DFT results

Cr3Si-type Nb3Al, Mg-on-Nb substitution (Mg_{Nb}), 1 in 24 | r²SCAN+rVV10 | substitutional energy 0.46 eV
Cu4 Rh1 Sc1 (F-43m), Lu-on-Sc substitution (Lu_{Sc}), 1 in 4 | DFT (PBEsol) | substitutional energy 0.01 eV
Al1 As4 Ga2 In1 (P-42m), Pb-on-In substitution (Pb_{In}), 1 in 4 | SevenNet-l3i5 (machine-learned potential) | substitutional energy 0.84 eV
RuPt (P4/nmm), Al substituting for Pt, 1 in 16 | r2SCAN meta-GGA | substitutional energy -1.68 eV
Hf2IrSi2 (C2/m), Zn substituting for Si, 1 in 12 | DFT (PBEsol) | substitutional energy 1.19 eV
hexagonal perovskite Ba5Nb4O15, Pd-on-Nb substitution (Pd_{Nb}) (3-fold site), 1 in 4 | r²SCAN+rVV10 (remark: doubtful: it includes the strain energy of another functional's geometry) | substitutional energy 9.98 eV
FeSi-type RuGe, Ir-on-Ru substitution (Ir_{Ru}), 1 in 16 | BLYP (remark: doubtful: it includes the strain energy of another functional's geometry) | substitutional energy 0.10 eV
Lu1 O4 Ta1 (C2/m), N-on-O substitution (N_{O}) (next to 1 Lu and 2 Ta), 1 in 24 | r2SCAN meta-GGA | substitutional energy 5.51 eV